Simulation summary

AgInS2 (silver indium disulfide) [Pmn2_1, no. 31] by r²SCAN-L -> density of states within about 0.2 eV of the Fermi level 0.051 states/eV per atom